Computed values

When diffusion of interstitial potassium in β-Ga2O3 (+1 charge state) is calculated with DFT-r2SCAN (remark: this method missed its lab check), the energy barrier to migration along [0 1 0] is 0.39 eV.

When Ge migration by the interstitial mechanism in Si (Fd-3m) (diamond-cubic, charge 0) is calculated with DFT-HSE06, the migration barrier for 3D percolation is 0.56 eV.

When diffusion of interstitial tantalum in ordered zinc-blende Si0.5Ge0.5 (F-43m) (neutral, unpaired electrons: 1) is calculated with DFT-r2SCAN (remark: If the spin changes on the way, to 3 unpaired electrons, the barrier in r2SCAN could be as low as 2.05 eV; If the spin changes on the way, to 3 unpaired electrons, the barrier in HSE06 could be as low as 2.01 eV), the migration barrier for 3D percolation is 2.21 eV.

When diffusion of interstitial arsenic in GaN (-1 charge state) is calculated with DFT-r2SCAN (remark: In r2SCAN a form with the displaced host atom further from the guest, or the host further rearranged, lies up to 0.3 eV below the lowest compact form), the migration barrier in the (0 0 1) plane is 1.74 eV and the upper limit on E_mig for 3D diffusion is 2.03 eV.

We ran DFT-r2SCAN on diffusion of interstitial ruthenium in InP (neutral, unpaired electrons: 2) and found that its migration energy Em for 3D transport is 0.50 eV.

We ran DFT-r2SCAN on Li migration by the interstitial mechanism in WSe2 (bulk 2H, charge +1) (remark: this method missed its lab check) and found that its migration barrier in the (0 0 1) plane is 0.52 eV.

When diffusion of interstitial fluorine in zircon-type HfSiO4 (I41/amd) (-1 charge state) is calculated with DFT-HSE06, the migration energy (Em) parallel to [0 0 1] is 0.07 eV.

When diffusion of interstitial silicon in anatase TiO2 (+4 charge state) is calculated with DFT-HSE06 (remark: this method missed its lab check), the migration energy Em for 3D transport is 1.81 eV.

When diffusion of interstitial carbon in AlAs (-2 charge state) is calculated with DFT-HSE06, the migration energy Em for 3D transport is 1.01 eV.

When diffusion of interstitial helium in fluorite-type CaF2 (Fm-3m) (neutral) is calculated with DFT-r2SCAN, the migration barrier for 3D percolation is 1.55 eV.

When diffusion of interstitial phosphorus in rutile GeO2 (+3 charge state) is calculated with DFT-HSE06 (remark: this method missed its lab check), the migration energy Em for 3D transport is 2.95 eV.

When lithium vacancy migration in ferroelectric TaLiO3 (R3c) (ion charge: 1, path: the easiest) is calculated with r2SCAN on a learned potential's paths, the Em is 1.30 eV.

We ran RPA+ on r2SCAN's orbitals on diffusion of interstitial iron in bulk 2H-WS2 (neutral, unpaired electrons: 2) (remark: r2SCAN's gap at that k-point is only 0.49 eV in one structure, and the RPA is unsure at small gaps; this method missed its lab check) and found that its migration barrier in the (0 0 1) plane is 0.59 eV.

We ran RPA+ on r2SCAN's orbitals on Fe migration by the interstitial mechanism in SiO2 (α-quartz, charge +2, unpaired electrons: 4) (remark: this method missed its lab check) and found that its energy barrier to migration along [0 0 1] is 0.11 eV.

We ran RPA+ on HSE06's orbitals on diffusion of interstitial indium in CdTe (+3 charge state) (remark: In r2SCAN a form with the displaced host atom further from the guest, or the host further rearranged, lies up to 0.6 eV below the lowest compact form; this method missed its lab check) and found that its migration energy Em for 3D transport is 0.97 eV.

We ran DFT-HSE06 on diffusion of interstitial cobalt in 4H-SiC (+1 charge state, unpaired electrons: 2) (remark: this method missed its lab check) and found that its migration barrier in the (0 0 1) plane is 2.21 eV.

We ran CCSD(T) embedded in RPA+ on diffusion of interstitial aluminum in bixbyite In2O3 (+3 charge state) (remark: this method missed its lab check) and found that its migration energy Em for 3D transport is 1.64 eV.

When diffusion of interstitial vanadium in monoclinic ZrO2 (+5 charge state) is calculated with RPA+ on r2SCAN's orbitals (remark: this method missed its lab check), the energy barrier to migration along [1 0 1] is 2.18 eV.

We ran r2SCAN+rVV10 on a learned potential's paths on Ba migration by the interstitial mechanism in Ba3GeO (Pnma) (charge: 2, path: the easiest) and found that its Em is 0.03 eV.

We ran DFT-r2SCAN on diffusion of interstitial chlorine in zinc-blende BAs (F-43m) (+1 charge state) and found that its migration barrier for 3D percolation is 1.65 eV.

We ran DFT-HSE06 on diffusion of interstitial aluminum in cuprite Cu2O (Pn-3m) (+1 charge state) (remark: The r2SCAN search in the smaller supercell gave a path whose top lies 0.6 eV above this path's highest saddle in that same cell; r2SCAN's barrier changed by +0.35 eV from the smaller supercell to the larger, so it may not be converged in the cell's size; In r2SCAN a form with the displaced host atom further from the guest, or the host further rearranged, lies up to 0.2 eV below the lowest compact form) and found that its migration barrier for 3D percolation is 0.84 eV.

When diffusion of zinc-site gallium via zinc vacancies in ZnTe (-1 charge state) is calculated with RPA+ on r2SCAN's orbitals (remark: this method missed its lab check), the migration energy Em for 3D transport is 1.66 eV.

When Mn migration by the interstitial mechanism in GaAs (zinc-blende, charge +1, unpaired electrons: 4) is calculated with RPA+ on r2SCAN's orbitals, the migration energy Em for 3D transport is 0.34 eV.

When aluminum vacancy migration in Al3W2Ti4C3 (C2/c) (path: the easiest) is calculated with r2SCAN on a learned potential's paths, the Em is 1.02 eV.

We ran RPA+ on HSE06's orbitals on diffusion of interstitial bromine in zinc-blende ZnS (+1 charge state) (remark: this method missed its lab check) and found that its migration energy Em for 3D transport is 0.85 eV.

We ran DFT-HSE06 on diffusion of selenium-site nitrogen via selenium vacancies in ZnSe (+1 charge state) and found that its migration barrier for 3D percolation is 2.72 eV and its energy of the highest-lying transition state in which the impurity atom moves is 2.72 eV.

When F migration by the vacancy mechanism in Y2O3 (bixbyite, on O's site, paired with a vacancy of O, charge +3) is calculated with DFT-r2SCAN (remark: The guest and the vacancy have formal charges of one sign, so they may repel, and be kept together only by the definition; this method missed its lab check), the migration energy Em for 3D transport is 1.11 eV.

When lead vacancy migration in ZrPbO3 (Amm2) (ion charge: 2, path: the easiest) is calculated with r2SCAN on a learned potential's paths, the Em is 2.90 eV.

When Ti migration by the interstitial mechanism in GaP (F-43m) (zinc-blende, charge +1, unpaired electrons: 3) is calculated with DFT-r2SCAN, the migration barrier for 3D percolation is 1.77 eV.

We ran DFT-HSE06 on Pt migration by the interstitial mechanism in ZnO (P63mc) (wurtzite, charge +1, unpaired electrons: 1) and found that its migration barrier in the (0 0 1) plane is 0.66 eV.

When P migration by the interstitial mechanism in Si2N2O (orthorhombic, charge -1) is calculated with DFT-HSE06 (remark: this method missed its lab check), the energy barrier to migration along [0 0 1] is 1.38 eV.

When diffusion of interstitial gallium in Ge (+1 charge state) is calculated with DFT-r2SCAN, the migration barrier for 3D percolation is 1.13 eV.